Computed values

Within DFT (PBE), a two-dimensional crystal of LaLuGeI₂ (both in-plane lattice constants changed by +2.4%) (remark: doubtful) is found to have an electron affinity of 4.17 eV.
Within r2SCAN meta-GGA, a two-dimensional crystal of BiSb₃Se₃Te₃ (uniaxial strain of +2% in the sheet plane, transverse to the shortest primitive vector) (remark: doubtful) is found to have an electron affinity of 4.71 eV.
Within r2SCAN meta-GGA, a two-dimensional crystal of Ti₂Cl₃Br₃ (remark: doubtful) is found to have an electron affinity of 5.18 eV.
Within DFT-LDA, a two-dimensional crystal of ZrS₂ (-0.75% uniaxial strain along the shortest lattice vector) is found to have an electron affinity of 5.62 eV.
Within DFT (PBE), a two-dimensional crystal of Cd₂ZnCl₆ (at the lattice parameters of Mg₂ZnCl₆) is found to have an electron affinity of 3.68 eV.
A sheet of SnS2 (+1% uniaxial strain along a shortest lattice vector) was studied in DFT (PBE), where its electron affinity equals 5.33 eV.
Within BLYP, a two-dimensional crystal of W₂MoS₃Se₃ (uniaxial strain of +2.4% in the sheet plane, transverse to the shortest primitive vector) (remark: doubtful) is found to have an electron affinity of 3.68 eV.
A two-dimensional crystal of InCl was studied in DFT-LDA, where its electron affinity equals 2.57 eV.
Within DFT (PBE), a sheet of SnBi2Te4 (on the lattice of GeBi2Te4) is found to have an electron affinity of 4.15 eV.
Within DFT (PBE), a sheet of GeSe (on the lattice of GeTe) is found to have an electron affinity of 4.53 eV.
A sheet of Pb2SSe (+1% biaxial strain in its plane) was studied in DFT (PBE) (remark: doubtful), where its electron affinity equals 3.04 eV.
A two-dimensional crystal of Al₂TeSe (at the lattice parameters of Ga₂TeSe) was studied in DFT (PBE) (remark: doubtful), where its electron affinity equals 3.64 eV.